Calculated properties

compound, symmetry, case, functional, remark, result, observed
TaWC2, P4/mmm, "+3.6% equibiaxial strain in (100), other strain components zero", r2SCAN, doubtful, energy difference ΔE with respect to the unstrained lattice 65.83 meV per atom, -
WGeSn, C2/m, -, r2SCAN, -, calculated band gap 0.00 eV, -
CuAu-I ordered InGaAs2, -, -, LDA, -, atomic volume 25.1 A^3/atom, -
KBiZr2O6, Pmm2, P = 2.5 GPa, PBE, -, unit cell dimension a 4.117 Å; cell length b 8.369 Å; lattice parameter c 4.216 Å; theoretical density 6.019 g/cm3; mean nearest-neighbour (NN) spacing 2.150 Å; d_min(O–first shell) 1.985 Å, -
GeSiO4, C222_1, -, mBJ, -, calculated smallest direct gap 6.497 eV, -
MnFeCo2, P4/mmm, -, MACE-MPA-0 (machine-learned potential), without LO-TO splitting, highest-frequency Γ mode without LO–TO splitting 251 cm⁻¹, -
GaAl4P5, Imm2, "+1% [010] uniaxial strain, lateral dimensions fixed", PBE, -, calculated smallest direct gap 1.637 eV, -
Cu2Se, Pn-3m, -, HSE06, -, calculated smallest direct gap 2.978 eV, "Cu2Se (fluorite, Fm-3m): band gap 1.2 eV (300 K, direct, uncertain)"
chalcopyrite CuGaTe2, I-42d, "+1.6% equibiaxial strain in (001), other strain components zero", PET-OMAD-S (machine-learned potential), without LO-TO splitting, highest-frequency Γ mode without LO–TO splitting 192 cm⁻¹, -
Li4Ag2ZnGe, R3m, +1.5% [0001] uniaxial strain, PBE, -, electronic density of states near the Fermi level (within about 0.2 eV) 0.265 states/eV per atom, -
NiRu3Si8, Pm-3m, -, PET-OMat-S (machine-learned potential), -, E_f -0.32 eV/atom, -
SnGeO4, P2/c, -2.4% (100) biaxial strain, r2SCAN, -, unit cell dimension a 4.662 Å; cell length b 5.383 Å; lattice parameter c 4.871 Å; theoretical density 6.945 g/cm3; mean nearest-neighbour (NN) spacing 1.886 Å; d_min(O–first shell) 1.837 Å, -
GeSi2O6, C222, -2.25% (001) biaxial strain, rigid-ion Morse (force field), -, energy difference ΔE with respect to the unstrained lattice 6.301 meV per atom; average in-plane stress (tensile positive) -3.032 GPa, -
L12 Pd3Sn, Pm-3m, "+1% uniaxial strain along [111], other dimensions held", PBEsol, -, mean nearest-neighbour (NN) spacing 2.811 Å; d_min(Pd–first shell) 2.811 Å; distance from Pd to its farthest first-shell neighbor 2.830 Å, -
PtGeSTe, R3m, -, PBEsol, -, lowest q = 0 optical phonon frequency ν_opt (minus sign if imaginary) 93.44 cm⁻¹, -
Ge2Sc2Te5, P-3m1, +1% [1-100] uniaxial strain, HSEsol, -, calculated smallest direct gap 1.102 eV, -